With r2SCAN, we obtain for Mn2GeS4 in Pnma (remark: without LO-TO splitting) an ω_max(Γ) of 417 cm^-1. With r2SCAN, we obtain for the calcium lanthanum silver fluoride Ca2LaAgF8 in I4/mmm (remark: without LO-TO splitting) an ω_max(Γ) of 421 cm^-1. Calculations on the strontium silver ruthenium oxide Sr2Ag2RuO6 in C2/m with r2SCAN (remark: has imaginary modes; without LO-TO splitting) yield an ω_max(Γ) of 641 cm^-1. With r2SCAN, we obtain for FeSbS in P2_1/c (remark: without LO-TO splitting) an ω_max(Γ) of 413 cm^-1. With r2SCAN+U, we obtain for Pb3Mn3TeO14P2 in P321 (remark: without LO-TO splitting) an ω_max(Γ) of 1059 cm^-1. With r2SCAN, we obtain for the Mn-Co-Ga compound Mn2Co3Ga in P-3m1 (remark: without LO-TO splitting) an ω_max(Γ) of 285 cm^-1. With r2SCAN, we obtain for the strontium copper fluoride SrCu2F8 in I-4 (remark: without LO-TO splitting) an ω_max(Γ) of 691 cm^-1. Calculations on the silver fluoride Ag2F5 in C2/m with r2SCAN (remark: without LO-TO splitting) yield an ω_max(Γ) of 594 cm^-1.